First-principles data

Q: What does PBE give for TaK2AsO6 in Fm-3m?
A: The mean electron effective mass is 0.36 electron masses.

Task: estimate the r²SCAN result for HgPbS2 in P3m1 (keeping the PbCdS2 lattice).
Answer: mean electron effective mass 0.21 electron masses